Simulation summary

When Ag2 Ra1 (P6/mmm, #191) (wavelength: 633, thickness: 10) is calculated with DFT-r2SCAN, the chroma C* is 6, the share of sunlight that a flat surface absorbs is 42 %, the share of daylight that a film 10 nm thick passes is 39 % and the width of the hyperbolic range of photon energy is 0.00 eV. When Mo3Tc (Fm-3m) (wavelength: 633, thickness: 10) is calculated with DFT-r2SCAN, the chroma C* is 9, the share of sunlight that a flat surface absorbs is 31 %, the transmittance of daylight through a film 10 nm thick is 11 %, the width of the hyperbolic range of photon energy is 0.00 eV and the contrast of the reflectance between polarisations at 633 nm is 0 points. When C2 Cl2 Nb4 P1 (R3m, #160) (wavelength: 633, thickness: 10) is calculated with r2SCAN+rVV10, the chroma C* is 12, the share of sunlight that a flat surface absorbs is 47 %, the share of daylight that a film 10 nm thick passes is 33 % and the width of the hyperbolic range of photon energy is 0.13 eV. We ran DFT-PBEsol on LaCuSb2 (P4/nmm) (wavelength: 633, thickness: 10) and found that its chroma C* is 4, its share of sunlight that a flat surface absorbs is 45 %, its share of daylight that a film 10 nm thick passes is 22 % and its width of the hyperbolic range of photon energy is 0.05 eV. When C15 Laves phase BaPt₂ (wavelength: 633, thickness: 10) is calculated with DFT-PBE, the chroma C* is 23, the share of sunlight that a flat surface absorbs is 46 %, the share of daylight that a film 10 nm thick passes is 27 % and the width of the hyperbolic range of photon energy is 0.00 eV. We ran DFT-PBEsol on In2 Li1 Mg1 (I4/mmm, #139) (wavelength: 300, thickness: 10) and found that its chroma C* is 2, its share of sunlight that a flat surface absorbs is 19 %, its transmittance of daylight through a film 10 nm thick is 25 %, its width of the hyperbolic range of photon energy is 0.00 eV and its contrast of the reflectance between polarisations at 300 nm is 6 points. When As1 Mg1 Pd1 (F-43m, #216) (wavelength: 633, thickness: 10) is calculated with DFT-PBEsol, the chroma C* is 22, the share of sunlight that a flat surface absorbs is 44 %, the transmittance of daylight through a film 10 nm thick is 63 %, the width of the hyperbolic range of photon energy is 0.00 eV and the contrast of the reflectance between polarisations at 633 nm is 0 points. When NbSi (Cmcm) (wavelength: 1550, thickness: 10) is calculated with DFT-PBEsol, the chroma C* is 6, the share of sunlight that a flat surface absorbs is 43 %, the transmittance of daylight through a film 10 nm thick is 22 %, the width of the hyperbolic range of photon energy is 0.00 eV and the contrast of the reflectance between polarisations at 1550 nm is 15 points. We ran DFT-PBEsol on S2 Th1 Y1 (R-3m, #166) (wavelength: 633, thickness: 10) and found that its chroma C* is 28, its share of sunlight that a flat surface absorbs is 30 %, its transmittance of daylight through a film 10 nm thick is 60 %, its width of the hyperbolic range of photon energy is 0.00 eV, its contrast of the reflectance between polarisations at 633 nm is 13 points and its mean absorption of a small sphere in water from 400 to 700 nm is 43.1 μm² per μm³. When Ba1 In3 (Pm-3m, #221) (wavelength: 633, thickness: 10) is calculated with DFT-PBE, the chroma C* is 7, the share of sunlight that a flat surface absorbs is 22 %, the transmittance of daylight through a film 10 nm thick is 39 %, the width of the hyperbolic range of photon energy is 0.00 eV and the contrast of the reflectance between polarisations at 633 nm is 0 points. When Sr1 Tl3 (Pm-3m, #221) (wavelength: 633, thickness: 10) is calculated with DFT-PBE, the chroma C* is 7, the share of sunlight that a flat surface absorbs is 16 %, the share of daylight that a film 10 nm thick passes is 45 % and the width of the hyperbolic range of photon energy is 0.00 eV. We ran DFT-PBEsol on Ba1 Ca1 Cd1 (I4mm, #107) (wavelength: 532, thickness: 10) and found that its chroma C* is 6, its share of sunlight that a flat surface absorbs is 36 %, its transmittance of daylight through a film 10 nm thick is 45 %, its width of the hyperbolic range of photon energy is 0.00 eV and its contrast of the reflectance between polarisations at 532 nm is 4 points.